Computed values

O-vacancy center plus extra H in the near-interface region of the SiO2/Si(001) structure, 0.5 Å into the amorphous SiO2 from interface 1 / r2SCAN (remark: one site in one model; the defect moves or rebonds away from this site; not checked against measurements) / binding energy (positive if bound) relative to interstitial H 2.3 Å into the amorphous SiO2 (Fermi level at the CBM of Si) 0.08 eV